Compound, Symmetry, Functional, Volume [Å^3/atom]
cubic intermetallic AgSnBi, F-43m, rSCAN, 27.6
NaRhSe2, R-3m, DFT (r2SCAN), 20.4